At the r²SCAN on r²SCAN+rVV10 geometries level, intact adsorbed Sn(NMe2)4 on clean β-Si3N4(0001) surface (coverage 0.67 per nm²) (remark: the surface is metastable, as it has a lower form) shows a ΔE_vac relative to the adsorbate-free surface of -1.62 eV.

According to transition-state theory on RPBE//r²SCAN+rVV10, the reaction O-H* + SnCl4 → O-SnCl3* + HCl (first ligand exchange) on α-cristobalite SiO2(101) slab with 4.9 single Si–OH groups per square nanometer of surface (1.63 nm² cell) (remark: r2SCAN+rVV10 missed its lab check on barriers) has a log10 of the number of barrier crossings per second per free site from the gas at 1 Torr and 100 °C of -17.6, a log10 of the number of barrier crossings per second per free site from the gas at 1 Torr and 200 °C of -13.8, a log10 of the number of barrier crossings per second per free site from the gas at 1 Torr and 300 °C of -11.3 and a log10 of the number of barrier crossings per second per free site from the gas at 1 Torr and 400 °C of -9.5.

According to r²SCAN+rVV10, Ca+W co-substituted Hf0.5Zr0.5O2 with the tetragonal P42/nmc structure (cation-site fractions: 3.12% Ca, 3.12% W) (stress-free, one quasi-random Hf15Zr15CaWO64 cell) (remark: not checked against measurements) has a bulk modulus (Voigt–Reuss–Hill average) of 193 GPa and an isotropic aggregate shear modulus, (GV + GR)/2 of 55 GPa.

At the r²SCAN on HSE06 geometries level, interstitial Ta in alpha-Al2O3 in R-3c (charge +1, spin 1, about S6 symmetry, nucleus: Ta with 6 O at 2.15 Å and 2 Al at 2.30 Å, part of the defect and with the most spin) shows a spin-up minus spin-down electron count in the atom's Voronoi cell of 1.312 electrons.